MoSi2 (space group I4/mmm, #139), H atoms dispersed at random in the lattice interstices, N_defects/N_sites = 3.2/100 | PBEsol | shortest distance from H to the nearest H: 2.24 Å | shortest distance from H to the nearest Mo: 1.84 Å | shortest distance from H to the nearest Si: 1.78 Å | shortest distance from Mo to the nearest Mo: 3.18 Å | shortest distance from Mo to the nearest Si: 2.47 Å | shortest distance from Si to the nearest Si: 2.47 Å